Computed values

According to HSE06 on r²SCAN geometries, a Zn atom (with a share of the trapped electrons; neighbours O at 1.96, 2.08 and 2.09 Å; nearest metal Zn at 2.39 Å; 1.78 Å from the defect) at an O vacancy holding one H (charge -1; as H on metal; the missing O was bonded to 1 Ga and 3 Zn; nearest metals Zn at 1.7 Å, Ga at 1.7 Å, Zn at 1.8 Å, Zn at 2.1 Å and Zn at 3.7 Å) in amorphous Ga-Zn oxide (Ga:Zn = 1:1) (remark: such values missed their lab check; a learned potential made the glass; it may ionize in a larger cell; metals trap two of the electrons) has a ⁶⁷Zn C_Q of -22.5 MHz and an asymmetry ηQ of the quadrupole coupling tensor of 0.09.